DFT results

A Mo atom (in Cl3MoO; bonded to O and 3 Cl, and to 3 Cu of the surface) of reacted MoOCl4 (split into Cl3MoO (on Cu) and Cl (on Cu)) on adsorbate-free Cu(111) (coverage 1.14 per nm²) was studied in r2SCAN+rVV10 (remark: other products may be lower), where its bond length Mo-O equals 1.70 Å, its shortest bond length Mo-Cl equals 2.30 Å, its longest bond length Mo-Cl equals 2.53 Å, its shortest bond length Mo-Cu (to the surface) equals 2.49 Å, its longest bond length Mo-Cu (to the surface) equals 3.23 Å and its height above the adsorbate-free surface's top heavy atom equals 2.2 Å.